| Formula | Space group | Case | Functional | Result |
|---|---|---|---|---|
| monoclinic intermetallic TiVRh | P2/c | (001) biaxial strain, ε = +1.5% | PBEsol | volume 14 Å³/atom |
| orthorhombic AuCClSe | Cmcm | - | HSE06+D3 | calculated energy gap 3.0 eV |
| CaAu4As2 | R-3m | - | HSE06 | average DOS within approximately ±0.2 eV of the Fermi level 0.109 states/eV per atom |
| Hg2Sn2S3Te | P4mm | - | PET-OMat-S (machine-learned potential) | formation energy from the elements -0.2 eV per atom |